First-principles data

crystal & symmetry & theory & result \\
\hline
antiperovskite Ni3CdN & - & r2SCAN & C11 322 GPa; C12 144 GPa; C44 65.4 GPa \\
Cu3P11 & Cm & HSE06 & theoretical Eg 1.4 eV \\
orthorhombic Co5 Mn6 Zn1 & Cmmm & r2SCAN & V/N 12 A^3/atom \\
tetragonal Ag1 F6 Zn2 & P4_2/mnm & r2SCAN & me* (DOS) 15 m₀; effective DOS Nc (T = 300 K) 1.4e+21 cm^-3; CB1–CB2 separation within the CBM spin channel 0.00 eV; valence-band hole effective mass 28 m₀; hole density-of-states effective mass 20 m₀; valence-band effective DOS at room temperature 2.2e+21 cm^-3 \\
trigonal Ba3 Po1 Se2 & P-3m1 & r²SCAN + spin-orbit coupling & r²SCAN energy gap with spin-orbit interaction 1.14 eV \\
Ca2CuO2F2 & I4/mmm & r²SCAN+U & E above hull 13 meV per atom; crystallographic density Dx 4.08 g/cm^3 \\
orthorhombic Hf3 In1 Ti1 & Cmcm & r2SCAN & Re(ε) at 633 nm -3.0; ε2 at 633 nm 22 \\
monoclinic Cs2 Ir1 O6 Sr2 & C2/m & r2SCAN & me* (DOS) 9.7 m₀; effective DOS Nc (T = 300 K) 7.6e+20 cm^-3; CB1–CB2 separation within the CBM spin channel 0.00 eV; valence-band hole effective mass 6.9 m₀; hole density-of-states effective mass 13 m₀; valence-band effective DOS at room temperature 1.2e+21 cm^-3 \\
rhombohedral Na3 Np3 S8 Zr1 & R-3m & r2SCAN & electron effective mass m* 0.45 m₀ \\
trigonal Pt2 Rb1 S3 & P-3m1 & r²SCAN+rVV10 & electron effective mass m* 0.75 m₀ \\
monoclinic C15H8N2OS & P2_1 & r²SCAN+rVV10 & C 2p PDOS per atom integrated over occupied states 2.7; centroid of the occupied C 2p PDOS (E_VBM = 0) -4.89 eV; H 1s PDOS per atom integrated over occupied states 0.7; centroid of the occupied H 1s PDOS (E_VBM = 0) -5.81 eV; O 2p PDOS per atom integrated over occupied states 4.5; centroid of the occupied O 2p PDOS (E_VBM = 0) -3.66 eV \\
hexagonal Ga1 Hf4 N2 Sn1 & P-6m2 & r2SCAN & unscreened plasma energy of the conduction electrons 4.87 eV; lowest principal unscreened plasma frequency 3.36 eV; lowest volume plasmon energy Ep 16.52 eV; solar absorptivity of the opaque material 42 %; luminous transmittance T_lum for a 10 nm thin film 21 %; spectral width of the indefinite-permittivity range 0.00 eV \\